First-principles data

Cu₂CdSiTe₃S in Cm / r2SCANh / formation energy: -0.36 eV/atom